| crystal | space group | system | theory | remark | result |
|---|---|---|---|---|---|
| α-cristobalite SiO2(101) with 4.9 single silanols per nm² | - | band of the Hf-O stretch of O bonded to Hf and Si (mixed with the Hf-O stretch of OH bonded to Hf; one mode per cell) at the reacting site after the step Hf-O-H* + SiH(NMe2)3 → Hf-O-SiH(NMe2)2* + HNMe2 (earlier: HfCl4 binds at O-H and loses Cl as HCl, then H2O replaces the grafted group's Cl with OH, releasing HCl (three times)), 1.6 nm² cell | PBEsol | the product may have lower forms | mean length of the bonds involved in the stretch 2.067 Å |
| a-CaMgSi2O6 | - | reaction Ca-O + HF → Ca-F + H-O of one molecule with one Ca-O bond, one representative 2.36 Å Ca–O bond, attacked Ca bonded to 6 O, leaving O bonded to 1 Si, 1 Mg and 1 Ca at 104° and 129° to the bond | r²SCAN on r²SCAN+rVV10 geometries | barely checked against measurements; a learned potential made the glass; other bonds change too; probably about 0.2 eV too low, to judge by coupled cluster on molecules; the search is unsure in glasses with a metal; the attacked bond doesn't fully break | transition-state energy relative to the gas-phase molecule and pristine glass 0.29 eV; reaction barrier measured from the molecule's most stable state beside the bond 0.80 eV |
| the gas-phase protolysis WHCp2(OH) + H2O → WCp2(OH)2 + H2 | - | - | ωB97X-D3(BJ) | - | molar reaction entropy ΔrS at T = 298 K and p = 1 bar -39.0 J/(mol K); ZPE correction to ΔH_rxn -11.8 kJ mol⁻¹ |
| amorphous In-Ga-O with In:Ga = 1:5 | - | Ga atom (bonded to 6 O; 3.67 Å from the defect) at an O vacancy holding one H (charge +1; as H on metal; the missing O was bonded to 1 In and 2 Ga; nearest metals Ga at 1.7 Å, Ga at 1.8 Å, In at 2.6 Å, Ga at 3.3 Å and In at 3.7 Å) | LAK on r²SCAN geometries | such values missed their lab check; a learned potential made the glass | ⁷¹Ga NMR quadrupolar coupling parameter C_Q -30.9 MHz |
| Si2N2O | Cmc21 | vanadium substituting for Si, charge -1, spin 1, about C1 symmetry, nucleus: Si with 1 O at 1.63 Å and 3 N at 1.68 to 1.74 Å, 3.06 Å from the atom with the most spin | r²SCAN on HSE06 geometries | - | ∫(ρ↑ − ρ↓) dV over the atom's Voronoi cell 0.008 electrons |
| amorphous indium gallium zinc oxide with an atomic ratio of In:Ga:Zn = 3:1:1 | - | O atom (bonded to 3 In and 1 Zn; 3.06 Å from the defect) at an O vacancy holding two H (charge +2; as one H on metal and a hydroxyl; the missing O was bonded to 3 In and 1 Zn; nearest metals In at 2.1 Å, In at 2.2 Å, Zn at 2.7 Å, In at 2.7 Å and Zn at 2.9 Å) | LAK on r²SCAN geometries | such values missed their lab check; a learned potential made the glass | ¹⁷O quadrupole coupling constant (C_Q) 1.43 MHz |
| A-type La2O3 | - | Ni substituting for La (Ni_{La}), M_tot = 3 μ_B at q = 0, M_tot = 2 μ_B at q = -1 | HISS | such values missed their lab check | vertical luminescence energy for conduction-band electron capture, initial defect charge 0 2.54 eV; vertical electron photoionization energy of the defect in charge state -1 5.46 eV |
| monoclinic HfO2 | P21/c | Y on Hf's site next to interstitial Li, charge -1, spin 1/2, about C1 symmetry, nucleus: Hf with 7 O at 2.08 to 2.26 Å, 3.21 Å from the atom with the most spin | PBEsol on HSE06 geometries | this charge is never the stable one | ∫(ρ↑ − ρ↓) dV over the atom's Voronoi cell 0.137 electrons |
| the reaction Ni(dmap)2* → Ni(CH3N(CH3)CH2C(CH3)O)(dmap)* + H* on Ni/Si-terminated NiSi(111) precovered with 3.9 CH3 per nm² | - | 1.54 nm² cell, dmap: 1-dimethylamino-2-propoxide | optB88-vdW//rev-vdW-DF2 | the same calculation in rev-vdW-DF2 missed its lab check on clean surfaces' barriers; the barrier may be far too high, as the path may not begin at the reactant's lowest pose; the layer rearranges into a higher form than its reference, and a lower one may exist | transition-state energy relative to the gas-phase reactant 0.43 eV |
| amorphous InGaZnO4 | - | O vacancy holding one H (charge +1) | r2SCAN | not checked against measurements; a learned potential made the glass; with the core hole its sign may differ; some sites aren't minima in HSE06; some sites include a lasting rearrangement of the glass | spread (1σ) of the initial-state O 1s BE shift among 48 sites, each the average over O atoms within 4 Å of the defect, relative to the same atoms in the defect-free structure 0.08 eV |
| amorphous Ga-Zn-O with Ga:Zn = 1:2 | - | Zn atom (bonded to 4 O; 3.97 Å from the defect) at an O vacancy holding two H (charge +2; as one H on metal and a hydroxyl; the missing O was bonded to 4 Zn; nearest metals Zn at 1.8 Å, Zn at 1.9 Å, Zn at 2.1 Å, Zn at 2.4 Å and Zn at 3.4 Å) | r2SCAN | not checked against measurements; a learned potential made the glass; without the cell's charged background, about 0.2 eV higher per unit of positive charge; with the core hole its sign may differ | initial-state Zn 1s core-level binding energy shift relative to the Zn average in the defect-free film 0.27 eV; defect-induced initial-state shift in the Zn 1s binding energy of the same atom 0.10 eV |
| the reaction SiCl3OCH(CH3)2* → SiCl2OCH(CH3)2* + Cl* on Si/Ti-terminated Ti5Si3(0001) | - | - | harmonic transition-state theory on rev-vdW-DF2 | this method missed its lab check on barriers; the program warned about an electronic state; an earlier saddle may be higher; further bonds break past the saddle | log10 of the rate constant of the forward reaction in s⁻¹ at 200 °C 12.8; log10 of the rate constant of the forward reaction in s⁻¹ at 300 °C 12.8; log10 of the rate constant of the forward reaction in s⁻¹ at 400 °C 12.8; log10 of the site-normalized backward rate constant in s⁻¹ at unit coverages, 300 °C -6.8; base-10 logarithm of the reactive sticking coefficient at 300 °C 0.0 |
| V_O in a-Sn-Zn-O (Sn:Zn = 1:2) | - | 5 sites averaged, 2 Sn and 1 Zn around the O site | HSE06 | a learned potential made the glass; probably too shallow; leaves out levels buried in the valence band; some of its traps are shallow in r2SCAN, and may ionise in a larger cell | occupied Kohn–Sham defect level relative to the CBM, q = 0 -1.37 eV |
| a-Nb2O5 | - | one Kr atom, guest in the most stable position of one cell, its centre 2.6 Å from the nearest atom of the empty glass, nearest guest–host pair Kr–O at 2.81 Å | rev-vdW-DF2 on r²SCAN+rVV10 geometries | not checked against measurements; a learned potential made the glass | ΔE_sol (free gas → dissolved state, negative if exothermic) 0.61 eV |
| wurtzite ZnO with Sc on 8.33% of the cation sites and compensating vacancies on 4.17% of the cation sites | - | stress-free, one quasi-random Zn42Sc4O48 cell | r²SCAN+rVV10 | not checked against measurements | √(C33^D/ρ) 5.93 km/s |
| clean aluminum (111) surface | - | ordered monolayer of the carboxylic acid C8H8O2 (R-COOH → RCOO* + ½ H2, R = benzyl) | optB88-vdW on rev-vdW-DF2 geometries | this kind of calculation missed its lab check | SAM packing density with the lowest energy per adsorbate (3.63 vs 4.15 vs 4.84) 3.63 molecules/nm² |
| beta-Ga2O3 | C2/m | Zn-N pair (Zn_{Ga}–N_{O}), charge +2, spin 1, on the Ga site with 4 O at a mean 1.84 Å and the O site with 3 Ga at a mean 1.91 Å, about C1 symmetry | DD-PBE0 on HSE06 geometries | the ground state is unsure | sum of Ga atomic spin populations 0.05 electrons; sum of N atomic spin populations 1.33 electrons; sum of O atomic spin populations 0.58 electrons; sum of Zn atomic spin populations 0.04 electrons |
| Rh(MeCp)(chd) adsorbed on Rh(111) precovered with 1.3 (MeCp) per nm² | - | 1.57 nm² cell, chd: 1,3-cyclohexadiene | rev-vdW-DF2 | this method missed its lab check on clean surfaces | energy of adsorption (negative = exothermic) -1.00 eV; change in adsorption energy relative to the clean surface (positive = weaker binding) 0.35 eV |
| pristine Mo(110) | - | band of the rock of CH2 bonded to C and two Mo (mixed with the twist of CH2 bonded to C and two Mo; one mode per cell) at the reacting site after the step Et* → CH2=CH2* + H* (earlier: Et is adsorbed alone), 1.1 nm² supercell | r²SCAN+rVV10 | such values missed their lab check in r2SCAN+rVV10; the product may have lower forms | ω_harm 595 1/cm; vibrational wavenumber in the harmonic approximation with hydrogen exchanged for deuterium 440 1/cm |
| bare MgO(100) | - | ligand transfer O* + BBr3 → O-BBr2* + Br*, which hands Br to a top Mg atom (originally bonded to 5 O), 1.41 nm² cell | rev-vdW-DF2//r²SCAN+rVV10 | not checked against measurements; the ligand ends on another atom; the saddle may be that of another motion | E(TS) − E(adsorbed state) 0.73 eV; relative energy of the transition state, with the separated reactants as zero -1.35 eV; reverse activation energy 0.06 eV |
| monoclinic ZrO2(001) hydroxylated to 7.5 bridging OH/nm² | - | reaction O-Ti(NMe2)3* + H2O → O-Ti(NMe2)2(OH)* + HNMe2 (co-reactant's ligand exchange; following O-H* + Ti(NMe2)4 → O-Ti(NMe2)3* + HNMe2; the grafted Ti is bonded to two O and one OH of the surface), 1.07 nm² surface cell | transition-state theory on r²SCAN+rVV10 | this method missed its lab check on barriers; a higher saddle may lie on the way; a lower path may exist; the barrier may be largely the molecule's release from another site | log10 of the first-order rate constant in s⁻¹ for barrier crossing from the adsorbed state at 400 °C 0.7 |
| monoclinic HfO2(001) on amorphous SiO2 | - | O atom (bonded to 2 Hf at 1.90 to 1.99 Å with an angle of 116°; 3.6 Å from the defect's centre; 0.2 Å into the monoclinic HfO2 from the interface) at Y on Hf's site (charge -1; 0.9 Å into the monoclinic HfO2 from the interface) in a stack | HSE06 ΔSCF | atoms' shifts narrowly missed their lab check; one small model of the interface | XPS binding-energy shift of O 1s from the same atom's defect-free value -0.54 eV |
| solid Mo(iPr-amd)(C5Me5)(C3H9NSi) (C3H9NSi has SMILES C[Si](C)(C)[N-2]) | - | molecular solid, space group: P21/c, formula units per primitive cell: 8 | PBE0-D4//rev-vdW-DF2 | the same calculation in rev-vdW-DF2 missed its lab check on differences between like compounds | vibrationless sublimation energy Δ_subE at 0 K 115.2 kJ mol⁻¹; ΔH_subl at 298 K (est., static energy less 2RT) 110.2 kJ mol⁻¹; ΔE_disp (D4 part of the static sublimation energy) 133.3 kJ mol⁻¹ |
| gaseous Mg(NCO)2 | - | name: bis(isocyanato)magnesium | binary-encounter-Bethe (BEB) theory on G0W0 levels//ωB97X-D3(BJ) | not checked against measurements | ionization rate constant Kiz for Maxwellian electrons at Te = 2 eV 1.9e-16 m³/s; ionization rate constant Kiz for Maxwellian electrons at Te = 3 eV 1.8e-15 m³/s; ionization rate constant Kiz for Maxwellian electrons at Te = 5 eV 1.3e-14 m³/s; ionization rate constant Kiz for Maxwellian electrons at Te = 10 eV 7.2e-14 m³/s |
| amorphous In2O3 | - | O atom (bonded to 4 In; 2.54 Å from the defect) at an O vacancy (charge +2; the missing O was bonded to 4 In; nearest metals In at 2.2 Å, In at 2.6 Å, In at 2.7 Å, In at 2.8 Å and In at 3.6 Å) | r2SCAN | not checked against measurements; a learned potential made the glass; includes a lasting rearrangement of the glass; without the cell's charged background, about 0.2 eV higher per unit of positive charge; with the core hole its sign may differ | initial-state O 1s core-level binding energy shift relative to the O average in the defect-free film 0.12 eV; defect-induced initial-state shift in the O 1s binding energy of the same atom 0.10 eV |
| (OH + H)/Ge(100)-(2×1) (one pair on each dimer, every OH on the same side of the row) | - | etch step (*Ge)2(*GeH)Ge(OH) + HF(g) + HF(g) → (*Ge)(*GeH)GeF(OH) + *GeH + HF(g) (HF breaking the Ge-Ge back bond, with a second HF as the proton's relay), at the Ge coordinated before reaction to one O (1.80 Å) and three Ge (2.44, 2.45, 2.52 Å), the 2.44 Å bond breaking, 1.28 nm² cell | transition-state theory on RPBE//r²SCAN+rVV10 | r2SCAN+rVV10 missed its lab check on barriers; the relay never takes the proton | base-10 logarithm of the first-order rate constant in s⁻¹ for reaction of the adsorbed reactant at 25 °C -17.8; base-10 logarithm of the first-order rate constant in s⁻¹ for reaction of the adsorbed reactant at 250 °C -4.2; base-10 logarithm of the first-order rate constant in s⁻¹ for reaction of the adsorbed reactant at 600 °C 3.1 |
| TiN(111), with a full layer of O in the places of the next N, and H on one O in three | - | F atom (in CHF2; bonded to C; accepting an H bond from O; one of 2 alike) of reacted CF2 (turned into CHF2 (with H from the slab, on O)), coverage 1.08 per nm² | RPBE ΔSCF on r²SCAN+rVV10 geometries | not checked against measurements; an idealized termination; other products may be lower; the hole is probably overscreened in this small cell | F 1s binding energy shift relative to F bonded to C in gas-phase CF2 (work function of the adsorbate-free surface added) -4.16 eV |
| N2H4 adsorbed on Ir(100) | - | - | RPBE//rev-vdW-DF2 | the same calculation in rev-vdW-DF2 missed its lab check | energy of adsorption (negative = exothermic) -1.03 eV; E_form using NH3 gas and H2 gas as references 0.98 eV |
| bare Au(111) | - | ordered monolayer of the carboxylic acid C13H23F3O2 (R-COOH → RCOO* + ½ H2, R = 12,12,12-trifluorododecyl), 3.43 molecules per nm², 1 per cell | rev-vdW-DF2 | this kind of calculation missed its lab check; such changes were mostly too negative; without the herringbone reconstruction | ΔΦ 0.03 eV |
| amorphous indium gallium zinc oxide with an atomic ratio of In:Ga:Zn = 2:3:1 | - | O atom (neighbours Ga at 1.91 Å (which has 4 O), In at 2.10 Å (5 O), In at 2.17 Å (6 O), Zn at 2.19 Å (5 O); 2.64 Å from the defect) at an O vacancy holding one H (charge -1; as H on metal; the missing O was bonded to 1 In, 2 Ga and 1 Zn; nearest metals Ga at 1.6 Å, Ga at 1.8 Å, Zn at 2.5 Å, In at 2.8 Å and Ga at 3.3 Å) | r2SCAN | such values missed their lab check; a learned potential made the glass; metals trap two of the electrons, and in HSE06 such forms are almost never as stable as charge +1 | ¹⁷O quadrupole coupling constant (C_Q) 3.06 MHz; asymmetry parameter η of the electric field gradient tensor 0.42 |
| aqueous H2O2 oxidation of Si–H in SiF3-H with F⁻ present | - | 3 extra explicit H2O, preassociated etchant at 1 mol/L, multistep oxidation | PBE0-D3(BJ)/SMD//B3LYP-D4 | this method missed its lab check; the change with temperature is unreliable | log10 of the Eyring rate constant per bond (s⁻¹) at 80 °C and 1 M preassociated etchant 2.8 |
| amorphous Ga-Zn-O with Ga:Zn = 1:1 | - | O atom (bonded to 1 Ga and 3 Zn at 1.88 to 2.34 Å), pristine, quenched model 4 | r2SCAN | such values missed their lab check; a learned potential made the glass | ¹⁷O quadrupole coupling constant (C_Q) 2.54 MHz; asymmetry parameter η of the electric field gradient tensor 0.73 |